Simulation summary

MnP-type nickel monogermanide, (001)-oriented surface, 11.5 Å film | BLYP | average DOS within approximately ±0.2 eV of the Fermi level 0.475 states/eV per atom
Bi2TeSSe, freestanding sheet | PET-OMat-S (machine-learned potential) (remark: doubtful: the cell and its end members may not have kept one structure) | enthalpy of mixing from the two-dimensional end members Bi2Te2Se and Bi2S2Se of the same structure type 26.14 meV atom⁻¹
monoclinic BaGa2As2 (space group #14), (010)-oriented surface, 14.8 Å film | HSE06@PBE | electron affinity 2.40 eV
tetragonal Sr2HfZrO6 (space group #87) | revPBE (remark: doubtful: the cell and its end members may not have kept one structure) | E_mix (ref. SrZrO3 and SrHfO3, both I4/mcm) -0.043 meV atom⁻¹
trigonal Mo2S3Se (space group #156), substitutional F on the S site (site 2 of 3), 1 in 12 | PBE+D3(BJ) | net magnetic moment of the simulation cell (spin only) 0.999 μB | highest spin moment of any atom 0.275 μB
cubic ScAl3N4 (space group #215) | HSE06 hybrid DFT | theoretical electronic band gap 4.49 eV
cubic HfZrMo4 (space group #216), substitutional W on the Hf site, 1 in 4 | PET-OMat-S (machine-learned potential) | energy of substitution 1.45 eV
In2ScN3 (space group Cmc21), neutral N vacancy (site 1 of 3), 24-atom cell | DFT (PBE) (remark: doubtful) | net magnetic moment of the simulation cell (spin only) 0.334 μB | highest spin moment of any atom 0.023 μB
cubic RuAg2 (space group #225), (111)-oriented surface, 3.6 Å film | DFT (PBE) | mean distance to the closest neighbouring atom 2.629 Å | slab thickness d between the centres of the outermost atoms 1.349 Å | shortest interatomic distance d_min 2.629 Å
monoclinic YInAlN3 (space group #8) | DFT (PBE) | electron band mass 0.34 m_0
orthorhombic TaAl (space group #65), (010)-oriented surface, 10.5 Å film | DFT (PBE) | mean distance to the closest neighbouring atom 2.788 Å | slab thickness d between the centres of the outermost atoms 8.395 Å | shortest interatomic distance d_min 2.747 Å
Sn4Se5S3 (space group Cm), sheet, 3 layers | DFT-LDA (remark: doubtful) | E_vac − E_VBM 6.16 eV
monoclinic Ge2Sc2Te5 (space group #8) | PET-MAD-S 1.6 (machine-learned potential) | cell volume per atom 29.4 Å3/atom
monoclinic Fe2InSb (space group #4), (100)-oriented surface, 10.0 Å film | DFT (PBEsol) | vacuum work function 4.40 eV
Al2CS (space group R3m), (11-20) surface, 5.2 Å film | DFT (PBEsol) | electron affinity 4.44 eV
tetragonal Li3Ti8O16 (space group #115), neutral N interstitial, 27-atom cell, from the pure elements | MACE-MPA-0 (machine-learned potential) | E_f 3.12 eV
trigonal GaAlAs2 (space group #156), under -0.8% of biaxial strain in the (0001) plane | r2SCAN meta-GGA | theoretical largest gap near E_F 1.248 eV | theoretical energy gap between occupied and unoccupied states 1.248 eV
monoclinic Sc2Nb2BC (space group #8), substitutional Hf on the Sc site (site 3 of 3), 25% Hf | DFT-LDA | average DOS within approximately ±0.4 eV of the Fermi level 0.567 states/eV per atom
rhombohedral CdSnAs2 (cadmium tin diarsenide) (space group #166), (11-20)-oriented surface, 6.0 Å film | DFT-LDA | vacuum work function 4.60 eV
B1 lithium bromide | DFT (PBE) | bulk modulus 26 GPa; vs experiment: bulk modulus 23.52 GPa (NaCl structure, ultrasonic)
P-aurous bromide, substitutional Zn on the Au site, under -1.6% of biaxial strain in the (001) plane, 1 in 16 | PBE+D3(BJ) | lattice constant a 4.138 Å | cell length c 12.70 Å | doped-site bond distance d_avg, averaged over the 2 nearest neighbours 2.705 Å | change in cell volume per atom 0.827 %
Cd4Se2STe (space group Pm) | PET-OMat-S (machine-learned potential) | cell volume per atom 30.4 Å3/atom
ZnCdAl4O8 (space group F-43m) | DFT (PBEsol) | lattice constant a 8.256 Å
tetradymite-type Bi2SeTe2 (space group #166), freestanding sheet, 2 layers | r2SCAN meta-GGA | electron affinity 4.55 eV
tetragonal yttrium oxide chloride | DFT (PBE) | lattice constant a 3.909 Å | cell length c 6.757 Å; vs experiment: a = 3.903, c = 6.597 Å (PbFCl type)
monoclinic NaAgCo2O4 (space group #12) | DFT (PBE) (remark: doubtful) | electron band mass 0.73 m_0
cubic Gd3InN (space group #221) | DFT (PBE) | theoretical density 8.553 g/cc | mean distance to the closest neighbouring atom 2.645 Å | lattice constant a 4.885 Å | average distance between Gd and its 2 nearest neighbours 2.443 Å; vs experiment: a = 4.863 Å (cubic)
t-hafnium(IV) oxide, (100)-oriented surface, 7.2 Å film | HSE06@PBE | electron affinity 1.54 eV; vs experiment: HfO2 (phase not stated): electron affinity 2.7 eV
hexagonal NbSiC2 (space group #186), substitutional Ga on the Si site, 12.5% Ga | DFT (PBE) | average DOS within approximately ±0.4 eV of the Fermi level 0.384 states/eV per atom
Cs2Zn2B2As3PO16 (space group P1) | DFT (PBE) (remark: doubtful: it includes the strain energy of another functional's geometry) | E_mix (ref. CsZnBP2O8 and CsZnBAs2O8, both P-1) 1.393 meV atom⁻¹
hexagonal ThRhAl (space group #189), substitutional Zn on the Al site, 16.7% Zn | r²SCAN+SOC | average DOS within approximately ±0.4 eV of the Fermi level 0.633 states/eV per atom
MnP-type nickel monosilicide (space group #62), (001)-oriented surface, 8.4 Å film | SevenNet-0 (machine-learned potential) | γ_surf 1.45 J/m²